Calculated properties

* amorphous InGaZnO4 (cooled at 3 K/ps), O atom (bonded to 2 In, 1 Ga and 1 Zn at 1.91 to 2.20 Å), defect-free, quenched sample 1: LAK on r2SCAN geometries (remark: such values missed their lab check; a learned potential made the glass) ¹⁷O C_Q 3.49 MHz